B2 TiFe
functional: vdW-DF3-opt2
net magnetic moment: 0.00 μB per atom

LiNiPO4 in Pnma
functional: RPBE
remark: in its own antiferromagnetic order
net magnetic moment: 0.00 μB per atom